{"compound": "Cd4S3Se", "space_group": "P3m1, no. 156", "system": "neutral antisite Se on the S sublattice (site 1 of 3), 32-atom simulation cell", "method": "PBE0@PBE", "computed largest gap near E_F [eV]": 2.398, "computed occupied-unoccupied gap [eV]": 2.398}
{"compound": "SSeSn2Te2", "space_group": "P3m1, no. 156", "method": "r²SCAN+rVV10", "average DOS within approximately ±0.4 eV of the Fermi level [states/eV per atom]": 0.304}